Calculated properties

| formula | space group | case | functional | DOS near E_F (about ±0.4 eV) [states/eV per atom] |
|---|---|---|---|---|
| rock salt HfN | - | - | DFT (PBEsol) | 0.298 |
| TiSiGe | C2/m | - | DFT-LDA | 0.328 |
| Re2C | P63/mmc | - | DFT (PBEsol) | 0.265 |
| LaCo2B2 | I4/mmm | neutral La-on-Co antisite, 25-atom cell | DFT (PBEsol) | 0.584 |
| BeTiB | P-6m2 | neutral titanium-on-beryllium antisite (TiBe), 24 atoms/cell | DFT (PBE) | 0.357 |
| WMoSi2 | P-6m2 | neutral Si-on-W antisite, 36-atom cell | DFT (PBE) | 0.418 |
| CaCu2O3 | Pmmn | - | DFT (PBE) | 0.296 |
| NbWS3Se | Pmm2 | - | rSCAN | 0.381 |